Calculated properties

SrAsSe3 (space group P21/c, no. 14) was studied in r2SCAN+SOC, where its valence-band spin splitting Δ_v equals 0.00 meV, its linear spin-splitting coefficient for holes equals 0.00 eV Å, its spin-orbit-induced spin splitting in the conduction band equals 0.00 meV and its conduction-band spin-splitting coefficient α equals 0.00 eV Å.

Ba4LaTiNb3O15 (space group P3m1) was studied in r2SCAN+SOC, where its valence-band spin splitting Δ_v equals 0.00 meV, its spin-orbit-induced spin splitting in the conduction band equals 9 meV and its conduction-band spin-splitting coefficient α equals 0.14 eV Å.

C18H15NO6 (space group P-1, no. 2) was studied in r2SCAN+SOC, where its valence-band spin splitting Δ_v equals 0.00 meV, its linear spin-splitting coefficient for holes equals 0.00 eV Å, its spin-orbit-induced spin splitting in the conduction band equals 0.00 meV and its conduction-band spin-splitting coefficient α equals 0.00 eV Å.

Within r2SCAN+SOC, Cs2TaClF6 (space group C2/m, no. 12) is found to have a valence-band spin splitting Δ_v of 0.00 meV, a linear spin-splitting coefficient for holes of 0.00 eV Å, a spin-orbit split-off energy of the conduction band of 0.48 eV, a spin-orbit-induced spin splitting in the conduction band of 0.00 meV and a conduction-band spin-splitting coefficient α of 0.00 eV Å.